Simulation summary

monoclinic HfO₂, substitutional sulfur on the oxygen site next to substitutional titanium on the hafnium site (S_O–Ti_Hf), charge -1, spin 1/2, on the O site with 3 Hf at a mean 2.08 Å, about C1 symmetry, nucleus: Hf with 6 O at 2.04 to 2.29 Å and 1 S at 2.49 Å, 3.95 Å from the atom with the most spin
functional: DD-PBE0 on HSE06 geometries
remark: hardly checked against measurements for such a metal; the isotropic part lacks core polarization
isotropic component of the ¹⁷⁷Hf hyperfine tensor: 8.48 MHz
¹⁷⁷Hf dipolar HFC A_dip (A∥ = A_iso + 2A_dip): 0.63 MHz